KRb3Br2Cl2F4 [Amm2]; HSE06 (remark: doubtful: it includes the strain energy of another functional's geometry); E_mix (ref. KRb3Cl4F4 and KRb3Br4F4, both Amm2): -6.932 meV atom⁻¹